| crystal | symmetry | functional | density [g/cm³] | energy above competing phases [meV/atom] | cohesive energy [eV/atom] | observed |
|---|---|---|---|---|---|---|
| rock-salt CdS | Fm-3m, no. 225 | DFT-r2SCAN | 5.92 | 80 | 2.74 | CdS (greenockite, P63mc): density 4.9 g/cm³ (298 K, specific gravity); CdS (phase not stated): cohesive energy 132 kcal/mol, or 2.86 eV per atom (four-coordinate structure) |